1. octafluorocyclobutane adsorbed on bare TiN(111), ending in Ti, coverage 1.08 per nm², intact: r²SCAN+rVV10 (remark: the slab's magnetism is unchecked; the slab's magnetism is probably much exaggerated; at best metastable, as a reacted form is lower in r2SCAN+rVV10) net Bader charge on the adsorbate -0.14 e, work function change on adsorption -0.34 eV, magnitude of the adsorbate's Hirshfeld spin moment 0.06 μB
2. atomic Cl adsorbed on Si-terminated PtSi(011) (axes b < a < c) precovered with 5.1 F per nm², 1.58 nm² cell: rev-vdW-DF2 (remark: the surface itself rearranges; the layer rearranges into a higher form than its reference, and a lower one may exist) net Bader charge on the adsorbate -0.68 e, work function change on adsorption -0.07 eV, highest harmonic wavenumber of the adsorbate 355 cm-1